Computed values

K2CdZnP2 (space group Pmm2) (temperature: 300) was studied in Boltzmann equation in r2SCAN+rVV10, where its mean lattice thermal conductivity at 300 K by the Boltzmann equation in r2SCAN equals 2.12 W/(m K), its lattice thermal conductivity in r2SCAN with dispersion forces at 300 K in the worst direction equals 1.05 W/(m K), its ratio of the lattice thermal conductivity in r2SCAN with dispersion forces at 300 K in the best direction to that in the worst equals 2.7, its mean width of the phonons, as a share of their frequency, in r2SCAN with dispersion forces at 300 K equals 2.4 % and its share of the lattice thermal conductivity that is tunnelling between modes at 300 K by the Boltzmann equation in r2SCAN equals 4.68 %.

orthorhombic Al2BeGeN4 (space group Pmn2_1) (temperature: 300) was studied in Boltzmann equation in r2SCAN, where its mean lattice thermal conductivity at 300 K by the Boltzmann equation in r2SCAN equals 77.61 W/(m K), its lattice thermal conductivity in r2SCAN at 300 K in the worst direction equals 75.6 W/(m K), its ratio of the best direction's lattice thermal conductivity to the worst's at 300 K by the Boltzmann equation in r2SCAN equals 1.05, its mean width of the phonons, as a share of their frequency, at 300 K by the Boltzmann equation in r2SCAN equals 0.26 % and its share of the lattice thermal conductivity that is tunnelling between modes at 300 K by the Boltzmann equation in r2SCAN equals 0.23 %.

Within Boltzmann equation in r2SCAN, trigonal ordered Ba0.5Ca0.5SnTeO6 (space group P312) (temperature: 300) is found to have a mean lattice thermal conductivity at 300 K by the Boltzmann equation in r2SCAN of 5.36 W/(m K), a lattice thermal conductivity in r2SCAN at 300 K in the worst direction of 2.22 W/(m K), a ratio of the lattice thermal conductivity in r2SCAN at 300 K in the best direction to that in the worst of 3.1, a mean width of the phonons, as a share of their frequency, in r2SCAN at 300 K of 1.0 % and a share of the lattice thermal conductivity that is tunnelling between modes at 300 K by the Boltzmann equation in r2SCAN of 6.47 %.

monoclinic B3CuS4 (space group C2/m) (temperature: 300) was studied in Boltzmann equation in r2SCAN, where its mean lattice thermal conductivity at 300 K by the Boltzmann equation in r2SCAN equals 4.00 W/(m K), its lattice thermal conductivity in r2SCAN at 300 K in the worst direction equals 1.77 W/(m K), its ratio of the lattice thermal conductivity in r2SCAN at 300 K in the best direction to that in the worst equals 3.9, its mean width of the phonons, as a share of their frequency, in r2SCAN at 300 K equals 4.4 % and its share of the lattice thermal conductivity that is tunnelling between modes at 300 K by the Boltzmann equation in r2SCAN equals 8.63 %.

When SiC (4H, P63mc) is measured, the thermal conductivity is 500 W/(m K). rhombohedral silicon carbide (space group R-3m) (temperature: 300) was studied in Boltzmann equation in r2SCAN, where its mean lattice thermal conductivity at 300 K by the Boltzmann equation in r2SCAN equals 30.70 W/(m K), its lattice thermal conductivity in its worst direction at 300 K by the Boltzmann equation in r2SCAN equals 21.93 W/(m K), its ratio of the best direction's lattice thermal conductivity to the worst's at 300 K by the Boltzmann equation in r2SCAN equals 2.20, its mean width of the phonons, as a share of their frequency, at 300 K by the Boltzmann equation in r2SCAN equals 2.25 % and its share of the lattice thermal conductivity that is tunnelling between modes at 300 K by the Boltzmann equation in r2SCAN equals 0.46 %.

LiSiBO4 (space group I-4) (temperature: 300) was studied in Boltzmann equation in r2SCAN, where its mean lattice thermal conductivity at 300 K by the Boltzmann equation in r2SCAN equals 28.02 W/(m K), its lattice thermal conductivity in r2SCAN at 300 K in the worst direction equals 27.5 W/(m K), its ratio of the best direction's lattice thermal conductivity to the worst's at 300 K by the Boltzmann equation in r2SCAN equals 1.03, its mean width of the phonons, as a share of their frequency, at 300 K by the Boltzmann equation in r2SCAN equals 0.83 % and its share of the lattice thermal conductivity that is tunnelling between modes at 300 K by the Boltzmann equation in r2SCAN equals 0.79 %.

Within Boltzmann equation in r2SCAN, BaZrSi3O9 (space group P-6c2) (temperature: 300) is found to have a mean lattice thermal conductivity at 300 K by the Boltzmann equation in r2SCAN of 2.59 W/(m K), a lattice thermal conductivity in its worst direction at 300 K by the Boltzmann equation in r2SCAN of 2.19 W/(m K), a ratio of the best direction's lattice thermal conductivity to the worst's at 300 K by the Boltzmann equation in r2SCAN of 1.56, a mean width of the phonons, as a share of their frequency, at 300 K by the Boltzmann equation in r2SCAN of 1.94 % and a share of the lattice thermal conductivity that is tunnelling between modes at 300 K by the Boltzmann equation in r2SCAN of 15.14 %.

In the lab, GeTe (R3m) shows a thermal conductivity of 8 W/(m K) (rhombohedral, 300 K, total, p-type with high carrier concentration). α-germanium monotelluride (space group R3m) (temperature: 300) was studied in Boltzmann equation in r2SCAN+rVV10, where its mean lattice thermal conductivity at 300 K by the Boltzmann equation in r2SCAN equals 3.96 W/(m K), its lattice thermal conductivity in its worst direction at 300 K by the Boltzmann equation in r2SCAN equals 2.73 W/(m K), its ratio of the best direction's lattice thermal conductivity to the worst's at 300 K by the Boltzmann equation in r2SCAN equals 1.68, its mean width of the phonons, as a share of their frequency, at 300 K by the Boltzmann equation in r2SCAN equals 1.58 % and its share of the lattice thermal conductivity that is tunnelling between modes at 300 K by the Boltzmann equation in r2SCAN equals 1.64 %.

Within Boltzmann equation in r2SCAN, monoclinic AlCa2O6Sb (space group P2_1/c) (temperature: 300) is found to have a mean lattice thermal conductivity at 300 K by the Boltzmann equation in r2SCAN of 7.78 W/(m K), a lattice thermal conductivity in r2SCAN at 300 K in the worst direction of 7.40 W/(m K), a ratio of the best direction's lattice thermal conductivity to the worst's at 300 K by the Boltzmann equation in r2SCAN of 1.15, a mean width of the phonons, as a share of their frequency, at 300 K by the Boltzmann equation in r2SCAN of 1.65 % and a share of the lattice thermal conductivity that is tunnelling between modes at 300 K by the Boltzmann equation in r2SCAN of 7.30 %.

Within Boltzmann equation in r2SCAN+rVV10, tetragonal ordered Mg0.8Cd0.2Sb2 (space group I4_1) (temperature: 300) is found to have a mean lattice thermal conductivity at 300 K by the Boltzmann equation in r2SCAN of 2.12 W/(m K), a lattice thermal conductivity in its worst direction at 300 K by the Boltzmann equation in r2SCAN of 1.89 W/(m K), a ratio of the best direction's lattice thermal conductivity to the worst's at 300 K by the Boltzmann equation in r2SCAN of 1.36, a mean width of the phonons, as a share of their frequency, at 300 K by the Boltzmann equation in r2SCAN of 1.35 % and a share of the lattice thermal conductivity that is tunnelling between modes at 300 K by the Boltzmann equation in r2SCAN of 6.62 %.

Within Boltzmann equation in r2SCAN, hexagonal Mg2O8Pt3 (space group P6_3mc) (temperature: 300) is found to have a mean lattice thermal conductivity at 300 K by the Boltzmann equation in r2SCAN of 18.18 W/(m K), a lattice thermal conductivity in r2SCAN at 300 K in the worst direction of 7.30 W/(m K), a ratio of the best direction's lattice thermal conductivity to the worst's at 300 K by the Boltzmann equation in r2SCAN of 3.21, a mean width of the phonons, as a share of their frequency, at 300 K by the Boltzmann equation in r2SCAN of 0.91 % and a share of the lattice thermal conductivity that is tunnelling between modes at 300 K by the Boltzmann equation in r2SCAN of 1.81 %.

Within Boltzmann equation in r2SCAN, tetragonal Sb2Zn (space group P4_12_12) (temperature: 300) is found to have a mean lattice thermal conductivity at 300 K by the Boltzmann equation in r2SCAN of 6.43 W/(m K), a lattice thermal conductivity in its worst direction at 300 K by the Boltzmann equation in r2SCAN of 5.12 W/(m K), a ratio of the best direction's lattice thermal conductivity to the worst's at 300 K by the Boltzmann equation in r2SCAN of 1.39, a mean width of the phonons, as a share of their frequency, at 300 K by the Boltzmann equation in r2SCAN of 0.78 % and a share of the lattice thermal conductivity that is tunnelling between modes at 300 K by the Boltzmann equation in r2SCAN of 1.51 %.

orthorhombic ordered Ge0.75Si0.25O2 (space group Cmmm) (temperature: 300) was studied in Boltzmann equation in r2SCAN, where its mean lattice thermal conductivity at 300 K by the Boltzmann equation in r2SCAN equals 39.39 W/(m K), its lattice thermal conductivity in r2SCAN at 300 K in the worst direction equals 33.6 W/(m K), its ratio of the best direction's lattice thermal conductivity to the worst's at 300 K by the Boltzmann equation in r2SCAN equals 1.42, its mean width of the phonons, as a share of their frequency, at 300 K by the Boltzmann equation in r2SCAN equals 0.78 % and its share of the lattice thermal conductivity that is tunnelling between modes at 300 K by the Boltzmann equation in r2SCAN equals 1.21 %.

trigonal ordered Mg0.75Zn0.25S (space group P3m1) (temperature: 300, grain: 20) was studied in Boltzmann equation in r2SCAN, where its mean lattice thermal conductivity at 300 K by the Boltzmann equation in r2SCAN equals 16.16 W/(m K), its lattice thermal conductivity in its worst direction at 300 K by the Boltzmann equation in r2SCAN equals 11.12 W/(m K), its ratio of the best direction's lattice thermal conductivity to the worst's at 300 K by the Boltzmann equation in r2SCAN equals 1.68, its mean width of the phonons, as a share of their frequency, at 300 K by the Boltzmann equation in r2SCAN equals 1.00 %, its share of the lattice thermal conductivity that is tunnelling between modes at 300 K by the Boltzmann equation in r2SCAN equals 0.84 % and its mean lattice thermal conductivity in r2SCAN at 300 K in grains of 20 nm equals 4.8 W/(m K).

triclinic MoNbS6Tc (space group P1) (temperature: 300) was studied in Boltzmann equation in r2SCAN+rVV10 (remark: relaxed again to a volume 9% larger than its try's), where its mean lattice thermal conductivity at 300 K by the Boltzmann equation in r2SCAN equals 52.67 W/(m K), its mean width of the phonons, as a share of their frequency, in r2SCAN with dispersion forces at 300 K equals 0.2 % and its share of the lattice thermal conductivity that is tunnelling between modes at 300 K by the Boltzmann equation in r2SCAN equals 0.18 %.

Within Boltzmann equation in r2SCAN, LaSiAs2P (space group P21) (temperature: 300) is found to have a mean lattice thermal conductivity at 300 K by the Boltzmann equation in r2SCAN of 4.60 W/(m K), a lattice thermal conductivity in its worst direction at 300 K by the Boltzmann equation in r2SCAN of 2.74 W/(m K), a ratio of the best direction's lattice thermal conductivity to the worst's at 300 K by the Boltzmann equation in r2SCAN of 2.49, a mean width of the phonons, as a share of their frequency, at 300 K by the Boltzmann equation in r2SCAN of 0.69 % and a share of the lattice thermal conductivity that is tunnelling between modes at 300 K by the Boltzmann equation in r2SCAN of 2.61 %.

monoclinic AsAu2SbTe2 (space group Cc) (temperature: 300) was studied in Boltzmann equation in r2SCAN+rVV10, where its mean lattice thermal conductivity at 300 K by the Boltzmann equation in r2SCAN equals 2.69 W/(m K), its lattice thermal conductivity in its worst direction at 300 K by the Boltzmann equation in r2SCAN equals 1.48 W/(m K), its ratio of the best direction's lattice thermal conductivity to the worst's at 300 K by the Boltzmann equation in r2SCAN equals 2.41, its mean width of the phonons, as a share of their frequency, at 300 K by the Boltzmann equation in r2SCAN equals 1.09 % and its share of the lattice thermal conductivity that is tunnelling between modes at 300 K by the Boltzmann equation in r2SCAN equals 2.06 %.

Within Boltzmann equation in r2SCAN+rVV10, tetragonal Be4MgSe5 (space group I-4) (temperature: 300) is found to have a mean lattice thermal conductivity at 300 K by the Boltzmann equation in r2SCAN of 28.64 W/(m K), a lattice thermal conductivity in r2SCAN with dispersion forces at 300 K in the worst direction of 28.1 W/(m K), a ratio of the best direction's lattice thermal conductivity to the worst's at 300 K by the Boltzmann equation in r2SCAN of 1.03, a mean width of the phonons, as a share of their frequency, at 300 K by the Boltzmann equation in r2SCAN of 0.48 % and a share of the lattice thermal conductivity that is tunnelling between modes at 300 K by the Boltzmann equation in r2SCAN of 0.47 %.

rhombohedral Ag2O3Pd (space group R32) (temperature: 300) was studied in Boltzmann equation in r2SCAN, where its mean lattice thermal conductivity at 300 K by the Boltzmann equation in r2SCAN equals 2.04 W/(m K), its lattice thermal conductivity in its worst direction at 300 K by the Boltzmann equation in r2SCAN equals 2.00 W/(m K), its ratio of the best direction's lattice thermal conductivity to the worst's at 300 K by the Boltzmann equation in r2SCAN equals 1.03, its mean width of the phonons, as a share of their frequency, at 300 K by the Boltzmann equation in r2SCAN equals 2.88 % and its share of the lattice thermal conductivity that is tunnelling between modes at 300 K by the Boltzmann equation in r2SCAN equals 15.87 %.

Mo2SiSe4S2 (space group P-3m1) (temperature: 300) was studied in Boltzmann equation in r2SCAN+rVV10, where its mean lattice thermal conductivity at 300 K by the Boltzmann equation in r2SCAN equals 30.12 W/(m K), its lattice thermal conductivity in its worst direction at 300 K by the Boltzmann equation in r2SCAN equals 1.10 W/(m K), its ratio of the lattice thermal conductivity in r2SCAN with dispersion forces at 300 K in the best direction to that in the worst equals 40.5, its mean width of the phonons, as a share of their frequency, in r2SCAN with dispersion forces at 300 K equals 0.5 % and its share of the lattice thermal conductivity that is tunnelling between modes at 300 K by the Boltzmann equation in r2SCAN equals 0.36 %.

orthorhombic ordered BeGe0.5Si0.5N2 (space group Pmn2_1) (temperature: 300) was studied in Boltzmann equation in r2SCAN, where its mean lattice thermal conductivity at 300 K by the Boltzmann equation in r2SCAN equals 80.37 W/(m K), its lattice thermal conductivity in r2SCAN at 300 K in the worst direction equals 68.1 W/(m K), its ratio of the best direction's lattice thermal conductivity to the worst's at 300 K by the Boltzmann equation in r2SCAN equals 1.34, its mean width of the phonons, as a share of their frequency, at 300 K by the Boltzmann equation in r2SCAN equals 0.21 % and its share of the lattice thermal conductivity that is tunnelling between modes at 300 K by the Boltzmann equation in r2SCAN equals 0.25 %.

Cs2TlAs7 (space group P212121) (temperature: 300) was studied in Boltzmann equation in r2SCAN+rVV10, where its mean lattice thermal conductivity at 300 K by the Boltzmann equation in r2SCAN equals 0.20 W/(m K), its lattice thermal conductivity in its worst direction at 300 K by the Boltzmann equation in r2SCAN equals 0.17 W/(m K), its ratio of the best direction's lattice thermal conductivity to the worst's at 300 K by the Boltzmann equation in r2SCAN equals 1.29, its mean width of the phonons, as a share of their frequency, in r2SCAN with dispersion forces at 300 K equals 5.6 % and its share of the lattice thermal conductivity that is tunnelling between modes in r2SCAN with dispersion forces at 300 K equals 51 %.

Ag3TaTe4 (space group P-43m) (temperature: 300) was studied in Boltzmann equation in r2SCAN+rVV10, where its mean lattice thermal conductivity at 300 K by the Boltzmann equation in r2SCAN equals 2.24 W/(m K), its lattice thermal conductivity in its worst direction at 300 K by the Boltzmann equation in r2SCAN equals 2.24 W/(m K), its ratio of the best direction's lattice thermal conductivity to the worst's at 300 K by the Boltzmann equation in r2SCAN equals 1.00, its mean width of the phonons, as a share of their frequency, at 300 K by the Boltzmann equation in r2SCAN equals 2.18 % and its share of the lattice thermal conductivity that is tunnelling between modes at 300 K by the Boltzmann equation in r2SCAN equals 2.30 %.

orthorhombic zinc germanium nitride (space group Pmc2_1) (temperature: 300) was studied in Boltzmann equation in r2SCAN, where its mean lattice thermal conductivity at 300 K by the Boltzmann equation in r2SCAN equals 72.36 W/(m K), its lattice thermal conductivity in r2SCAN at 300 K in the worst direction equals 59.7 W/(m K), its ratio of the best direction's lattice thermal conductivity to the worst's at 300 K by the Boltzmann equation in r2SCAN equals 1.41, its mean width of the phonons, as a share of their frequency, at 300 K by the Boltzmann equation in r2SCAN equals 0.59 % and its share of the lattice thermal conductivity that is tunnelling between modes at 300 K by the Boltzmann equation in r2SCAN equals 0.20 %.